Compound  Symmetry  Case  Theory  Remark  Result
LaPdGa2  Cmmm  -  r²SCAN  doubtful: it includes the strain energy of another functional's geometry  formation energy -0.84 eV/atom
CsLaNF  R3m  -1.5% uniaxial strain along [11-20]  HSE06@PBE  -  theoretical smallest direct gap 2.473 eV